Computed values

With BLYP, we obtain for CaLa2Cu [R-3m] (remark: doubtful: it includes the strain energy of another functional's geometry) a ΔE_f of 0.03 eV atom⁻¹.

With RPA@r²SCAN, we obtain for CsCaH2F [P4/mmm] a ΔE_f of -1.57 eV atom⁻¹.

Calculations on Ag2LaSi2 [P4/mmm] with DFT-HSE06 yield a ΔE_f of -0.43 eV atom⁻¹.

Calculations on SrBaTi2N4 [P4mm] with DFT-PBEsol yield a ΔE_f of -1.47 eV atom⁻¹.

Calculations on MgAgSn2 [P4/mmm] with DFT-HSE06 (remark: doubtful: it includes the strain energy of another functional's geometry) yield a ΔE_f of -0.01 eV atom⁻¹.

With PET-OMAD-S (machine-learned potential), we obtain for Cu3TaSe4 [P-43m] a ΔE_f of -0.30 eV atom⁻¹.

With DFT-r2SCAN, we obtain for Pb2AlNbO6 [P4/mmm] a ΔE_f of -2.34 eV atom⁻¹.

Calculations on CsRbK2BeAs2 [R3m] with DFT-r2SCAN yield a ΔE_f of -0.55 eV atom⁻¹.

Calculations on chalcopyrite magnesium silicon arsenide [I-42d] with DFT-HSE06 yield a ΔE_f of -0.41 eV atom⁻¹.

Calculations on Bi2S2Se [Pnnm] with DFT-r2SCAN yield a ΔE_f of -0.37 eV atom⁻¹.

Calculations on BaPtZnIn [R3m] with DFT (LDA) yield a ΔE_f of -0.56 eV atom⁻¹.

Calculations on BaLaN [P4/nmm] with SevenNet-l3i5 (machine-learned potential) (remark: doubtful: it relaxed to a cell whose proportions differ from the given one's by over 8%) yield a ΔE_f of -0.78 eV atom⁻¹.

With DFT-PBEsol, we obtain for beryllium oxide [I4/m] a ΔE_f of -2.73 eV atom⁻¹. When BeO (P63mc) is measured, the formation enthalpy is -599 kJ/mol (298 K).

With PET-MAD-S 1.6 (machine-learned potential), we obtain for La5AgS8 [F-43m] a ΔE_f of -2.15 eV atom⁻¹.

With N12, we obtain for In3Ga4SbAs6 [Cm] a ΔE_f of -0.21 eV atom⁻¹.

With r²SCAN+rVV10, we obtain for CoNiW2As4 [P-3m1] a ΔE_f of -0.14 eV atom⁻¹.